monoclinic SrAu2Ga3 (No. 12) | DFT-r2SCAN | interband ε2 (0.5 eV): 77 | interband ε2 (0.75 eV): 63 | interband ε2 (1 eV): 44 | interband ε2 (1.25 eV): 34 | interband ε2 (1.5 eV): 25 | interband ε2 (2 eV): 16
ScAl3 (P63/mmc) | DFT-r2SCAN | interband ε2 (0.5 eV): 32 | interband ε2 (0.75 eV): 50 | interband ε2 (1 eV): 33 | interband ε2 (1.25 eV): 30 | interband ε2 (1.5 eV): 30 | interband ε2 (2 eV): 28